With optB86b-vdW, we obtain for YHf2 (space group R-3m) a formation enthalpy of 0.12 eV/atom.
Calculations on yttrium dialuminide (space group P6/mmm) (under biaxial strain of -2% in the (0001) plane) with MS-B86bl yield a calculated energy band gap of 0.00 eV. As measured, unstrained YAl2 (Fd-3m) has a band gap of 0 eV (a metal, no gap).
With HSE06, we obtain for Mg6In2C (space group P4/mmm) an average volume per atom of 20.0 A^3/atom.
Calculations on Ga2Al2N3As (space group Cmm2) (at the lattice parameters of Ga2Al2N3P) with r²SCAN yield an average nearest-neighbor distance of 1.991 Å and an As-site bond length averaged over the 4 nearest neighbours of 2.242 Å.